Computed values

PbAl2S4 [Cccm]; DFT (r2SCAN); hole mass (along c) 0.61 m_e; hole mass (along b) 1.7 m_e; hole mass (along a) 2.4 m_e
MgMn2I6 [C2/m]; r2SCAN+U+rVV10; hole mass (along b) 0.42 m_e; hole mass (along a) 11 m_e
K2Ga2Se3 [C2/m]; r2SCAN+rVV10; hole mass (normal to the ab plane) 0.33 m_e; hole mass (along a) 2.3 m_e; hole mass (along b) 2.5 m_e
CrTa2O5N [Cm]; r2SCAN+U; hole mass (along b) 5.1 m_e; hole mass (at 16° from the normal to the bc plane) 5.2 m_e; hole mass (at 16° from c) 11 m_e
PbCrPa2O8 [Cmmm]; DFT (r2SCAN); hole mass (along c) 0.59 m_e; hole mass (along b) 1.2 m_e; hole mass (along a) 2.9 m_e
C6H6ClNO2 [P21/m]; r2SCAN+rVV10; hole mass (along b) 0.99 m_e; hole mass (at 2° from [10−1]) 16 m_e
zircon-type scandium orthoarsenate; DFT (r2SCAN); hole mass (in the ab plane) 2.1 m_e; hole mass (along c) 6.2 m_e
K3GdV2O8 [P21/m]; DFT (r2SCAN); hole mass (along b) 9.0 m_e; hole mass (at 14° from c) 9.7 m_e; hole mass (at 14° from the normal to the bc plane) 12 m_e
Ba2Cu2NpS5 [C2/m]; DFT (r2SCAN); hole mass (along b) 0.61 m_e; hole mass (at 2° from a) 2.0 m_e; hole mass (at 2° from the normal to the ab plane) 5.8 m_e
C30H36Br2N2O4 [P-1]; r2SCAN+rVV10; hole mass (at 3° from a) 1.4 m_e; hole mass (at 2° from b) 11 m_e
NaNpO2(CO3) [Pmn21]; DFT (r2SCAN); hole mass (along b) 7.6 m_e; hole mass (along a) 13 m_e
K4O(NO2)2 [Ccce]; DFT (r2SCAN); hole mass (along c) 1.3 m_e; hole mass (along a) 1.3 m_e